{"compound": "Li2TaNbO6", "space_group": "R3", "system": "neutral niobium antisite on the tantalum site, 40 atoms per supercell, pure elements as reference", "method": "DFT (PBEsol)", "remark": "doubtful: it includes the strain energy of another functional's geometry", "energy of formation [eV]": 0.43}
{"compound": "PbCd4S5", "space_group": "C2/m", "system": "(010) surface, 5.8 Å film", "method": "PBE0@PBE", "remark": "doubtful", "calculated electronic band gap [eV]": 1.35}
{"compound": "YLuO3", "space_group": "R3c", "method": "MACE-MPA-0 (machine-learned potential)", "compression modulus [GPa]": 146}
{"compound": "MgCdSe2", "space_group": "I-42d", "system": "(110) surface, 8.5 Å film", "method": "PBE0@PBE", "calculated electronic band gap [eV]": 3.62}
{"compound": "NbSnTe4", "space_group": "P2/m", "system": "platinum dopant on a tin site, 1-in-4 replacement", "method": "PBE+D3(BJ)", "electronic DOS in a window of about ±0.4 eV centered on the Fermi energy [states/eV per atom]": 0.472}
{"compound": "Ag", "space_group": "R-3m", "system": "Au substituting for Ag (site 1 of 2), 8.33% Au", "method": "DFT (PBEsol)", "electronic DOS in a window of about ±0.4 eV centered on the Fermi energy [states/eV per atom]": 0.282}
{"compound": "Y2Al3As2(0 0 1) surface", "space_group": "C2/m", "system": "14.0 Å thick", "method": "PET-MAD-S 1.6 (machine-learned potential)", "γ_surf [J/m²]": 0.74}
{"compound": "indium sesquitelluride", "space_group": "Immm", "system": "neutral tellurium vacancy (site 1 of 4), calculated in a cell of 30 atoms", "method": "DFT (PBE)", "average outward displacement of the defect's nearest neighbors [Å]": -0.091, "max. displacement of host atoms [Å]": 0.304}
{"compound": "TiTaSi4(1 1 0) surface", "space_group": "F222", "system": "4.1 Å thick", "method": "DFT (LDA)", "electronic DOS in a window of about ±0.2 eV centered on the Fermi energy [states/eV per atom]": 0.682}
{"compound": "CoIr2Ni5Si8", "space_group": "Pm", "method": "MACE-MPA-0 (machine-learned potential)", "compression modulus [GPa]": 170}
{"compound": "Zn4SiGe3N8", "space_group": "P1", "method": "PET-MAD-S 1.6 (machine-learned potential)", "G_VRH [GPa]": 83.34, "Young's modulus (Voigt–Reuss–Hill average) [GPa]": 214.9, "highest zone-center phonon frequency of the computed cell [1/cm]": 841.9, "energy of mixing ΔE_mix (reference states: ZnGeN2 and ZnSiN2, both in space group P21/c) [meV per atom]": 3.591, "Poisson's ratio (Voigt–Reuss–Hill average)": 0.289, "polycrystalline longitudinal sound velocity [km/s]": 7.137}
{"compound": "LaAuO2", "space_group": "R-3m", "method": "DFT (PBE)", "remark": "doubtful", "min. internuclear distance [Å]": 2.024}
{"compound": "TaNb2CN2(0 1 0) surface", "space_group": "Imm2", "system": "4.4 Å thick", "method": "PET-OMat-S (machine-learned potential)", "γ_surf [J/m²]": 1.10}
{"compound": "fcc titanium(0 0 1) surface", "system": "10.3 Å thick", "method": "DFT (LDA)", "γ_surf [J/m²]": 1.89, "observed": "Ti (phase not stated): mean surface energy 1.69 J/m² (at the melting point)"}
{"compound": "α-trisilicon tetranitride", "space_group": "P31c", "system": "sulfur dopant on a nitrogen site (site 4 of 4), 1-in-16 replacement", "method": "SevenNet-0 (machine-learned potential)", "substitutional energy [eV]": 2.46}
{"compound": "Ge7Si(1 1 0) surface", "space_group": "C2/m", "system": "H-passivated thin film, t = 13.0 Å", "method": "DFT (PBEsol)", "ionization energy [eV]": 4.40}
{"compound": "SnSi2Ge", "space_group": "Fmm2", "method": "DFT (PBE)", "G_VRH [GPa]": 32.38, "Young's modulus (Voigt–Reuss–Hill average) [GPa]": 81.64, "Poisson's ratio (Voigt–Reuss–Hill average)": 0.261, "calculated Vickers hardness (empirical relation) [GPa]": 4.890, "polycrystalline longitudinal sound velocity [km/s]": 5.062, "transverse sound velocity vt of the polycrystalline aggregate [km/s]": 2.881}
{"compound": "Pb3SiGe2Cl18", "space_group": "R32", "method": "r2SCAN+D3(BJ)", "remark": "doubtful: it includes the strain energy of another functional's geometry", "energy of mixing ΔE_mix (reference states: PbGeCl6 and PbSiCl6, both in space group P312) [meV per atom]": -0.024}
{"compound": "ZrTi2N3", "space_group": "P-3m1", "method": "DFT (r2SCAN)", "formation energy from the elements [eV atom⁻¹]": -1.93}
{"compound": "Al4As3P", "space_group": "P-43m", "method": "PET-MAD-S 1.6+D3(BJ) (machine-learned potential)", "polycrystalline longitudinal sound velocity [km/s]": 6.115, "transverse sound velocity vt of the polycrystalline aggregate [km/s]": 3.496, "Debye temperature derived from elastic moduli [K]": 412.8}
{"compound": "Mo4Se7S", "space_group": "R3m", "system": "sheet, number of layers: 1", "method": "LAK", "remark": "doubtful", "electron affinity [eV]": 3.85}
{"compound": "Sc2Pb(10-10) surface", "space_group": "P6_3/mmc", "system": "4.4 Å thick", "method": "SevenNet-0 (machine-learned potential)", "γ_surf [J/m²]": 1.10}
{"compound": "RuCoAl2", "space_group": "Fm-3m", "method": "DFT (PBEsol)", "electronic DOS in a window of about ±0.2 eV centered on the Fermi energy [states/eV per atom]": 0.601, "Fermi-surface average of vF [10⁵ m/s]": 4.318}
{"compound": "Te4TiGeO12", "space_group": "P-1", "method": "SevenNet-0 (machine-learned potential)", "transverse sound velocity vt of the polycrystalline aggregate [km/s]": 1.785, "Debye temperature derived from elastic moduli [K]": 231.2}